First-principles data

Calculations on L10 PdAu with SCAN (remark: doubtful: it includes the strain energy of another functional's geometry) yield an energy relative to the P4/nmm order of -42.40 meV/atom.